gaseous PtMe3(NH2)⁺, doublet, cation of: amidotrimethylplatinum by ωB97X-D3(BJ) => Hirshfeld spin density on the amido ligand 0.84